Simulation summary

crystal, symmetry, system, functional, remark, result
the reaction CH3CH* → CH2CH* + H* on Ru(10-15), -, -, optB88-vdW//rev-vdW-DF2, not checked against measurements, "reaction energy E_rxn, non-interacting separate adsorbates -0.16 eV"
wurtzite-structured Al0.67Sc0.33N(0001) thin film with hafnium (0001) top and bottom electrodes shorted together, -, "8 cation planes thick, ordered alloy with zigzag chains of the rarer cation, hcp Hf strained to fit the film, single domain, at the interface that the polarization points toward", r2SCAN+rVV10, not checked against measurements; an interface reacted; the film reconstructed here, "d(outermost film cations–first electrode plane) 2.33 Å; buckling of the first electrode layer 0.10 Å; net charge of the nearer electrode half by Bader partitioning, normalised to interface area 9.79 e/nm²; average Bader charge per N atom in the film's outermost N layer -2.14 e; maximum vertical offset Δz of the film's N from its outermost cations (positive toward the electrode) 3.59 Å"
gaseous TaCl, -, name: tantalum monochloride, r2SCAN-D4//ωB97X-D3(BJ), "not checked against measurements; not a one-electron transition, so may not be a spectrum's first strong band", negative-ion vertical detachment energy 1.48 eV
the reaction SiHF3* → SiHF2* + F* on Mo(110), -, -, r2SCAN+rVV10//rev-vdW-DF2, "the same calculation in rev-vdW-DF2 missed its lab check; the path may rise further; it probably has a faster way to split; only an estimate, as no saddle converged", activation barrier relative to the adsorbed reactant 0.15 eV; transition-state energy relative to the gas-phase reactant -0.19 eV
amorphous phase of In-Ga-Zn-O with 1:3:6 cation stoichiometry, -, "O atom (bonded to 4 Zn; to 1 Ga and 3 Zn without the defect; 2.65 Å from the defect) at an O vacancy (charge +2; the missing O was bonded to 1 Ga and 3 Zn; nearest metals Zn at 2.0 Å, Zn at 2.5 Å, Zn at 2.7 Å, Ga at 2.8 Å and Ga at 3.1 Å)", DFT (r2SCAN), such values missed their lab check; a learned potential made the glass; includes a lasting rearrangement of the glass, ¹⁷O quadrupolar coupling constant C_Q -2.66 MHz; asymmetry parameter of the nuclear quadrupole interaction 0.45
gas-phase reaction Se(OtBu)2 → Se(OH)(OtBu) + Me2C=CH2, -, -, transition-state theory on CCSD(T)//PBE0-D3(BJ), not checked against measurements, log10(k∞/s⁻¹) at 200 °C -10.8; log10(k∞/s⁻¹) at 300 °C -6.4; log10(k∞/s⁻¹) at 400 °C -3.3
surface reaction N2H4* → NH2NH* + H* over Rh(111) in the presence of 1.9 adsorbed acac groups per nm², -, "1.57 nm² cell, acac: acetylacetonate", rev-vdW-DF2, "the barrier may be too high, as the path starts above the reactants' lowest state", "r(N···H) of the scissile bond in the transition structure 1.53 Å; ν‡ (magnitude of the imaginary frequency, fixed slab) 1048 cm⁻¹; net QTAIM charge on the adsorbate in the transition state 0.03 e; ZPE correction to the forward barrier -0.29 eV"
orthorhombic SrPdTl2, "Cmcm, No. 63", "r²SCAN geometry, a < c < b setting", PBEsol + Boltzmann transport with a constant mean free path, the same calculation in r2SCAN missed its lab check; a component's sign depends on the scattering that is assumed, "low-field ordinary Hall constant at 295 K for a field applied along the a direction (positive if hole-like) -2.31 ×10⁻¹⁰ m³/C; low-field Hall coefficient R0 for H ∥ b at T = 295 K -0.561 ×10⁻¹⁰ m³/C; low-field ordinary Hall coefficient RH at 295 K for B ∥ c -1.67 ×10⁻¹⁰ m³/C; ordinary Hall effect (OHE) coefficient averaged over orientations at 295 K (weak field, negative for electrons) -1.51 ×10⁻¹⁰ m³/C"
the gas-phase dissociation CF2=C=CF2⁺ → C3F3⁺ + F, -, parent molecule: tetrafluoroallene, ωB97M-V//ωB97X-D3(BJ), not checked against measurements, energy of dissociation at 0 K 3.07 eV
bare AlN(10-10), -, "etch step Br2(g) → Br (on 1 Al and 1 N) + Br (on 1 Al) (Br2 breaking its Br-Br bond), 0.93 nm² cell", HSE06-D3(BJ)//r2SCAN+rVV10, not checked against measurements, adsorption energy of the pre-reaction complex (negative if exothermic) -1.59 eV; reaction energy ΔEr (product relative to isolated reactants) -2.85 eV
O* on clean Au(111), -, surface concentration 0.86E14 cm-2, RPBE, the real surface's reconstruction is left out, shortest bond length between an O atom of the adsorbate and an Au atom of the surface 2.16 Å
hydrogen-terminated Si(001) 2×1 surface, -, "loss peak (mostly the Ge-H stretch of GeH2 bonded to two Si; the lower in wavenumber of 2 such) in the infrared difference spectrum (after less before, reacting groups only, field normal to the surface, 20 cm-1 line width) of the step H* + H* → H2(g) (with both atoms from the first of two neighbouring top atoms that aren't dimerised (SiH-H and GeH-H); each site atom also has an outer H), 2.4 nm² per periodic cell", r2SCAN+rVV10, the product may have lower forms, harmonic wavenumber 2085 cm⁻¹
an isolated pair of neutral N and Ba atoms, -, "lowest electronic state found, head-on collision, by centre-of-mass energy", scalar-relativistic LDA, not checked against measurements, internuclear separation at closest approach for E = 1000 eV 0.4586 Å; internuclear separation at closest approach for E = 3000 eV 0.2958 Å
Al substituting for Co at the Σ11 (113)[1-10] symmetric tilt grain boundary in fluorite CoSi2, -, one solute atom per 0.94 nm², DFT-PBEsol, not checked against measurements; the fracture surfaces are metastable, "Δ(2γ_int) per solute atom in the Rice-Wang model, solute at its most stable site on either fracture surface (negative = embrittling) -1.48 eV"
bare Cu(100) surface, -, "ordered monolayer of the carboxylic acid C9H18O2 (R-COOH → RCOO* + ½ H2, R = octyl), 3.94 molecules/nm², 1 per cell", optB88-vdW on rev-vdW-DF2 geometries, not checked against measurements, SAM formation energy per molecule vs the unfunctionalized surface and gas-phase precursor (negative if exothermic) -1.90 eV
gas-phase dissociative ionization e⁻ + Ru(chd)(CO)2 → Ru(chd)(CO) + CO⁺ + 2 e⁻, -, "chd: 1,3-cyclohexadiene", B2GP-PLYP-D3(BJ)//ωB97X-D3(BJ), not checked against measurements, thermochemical threshold at 0 K 16.06 eV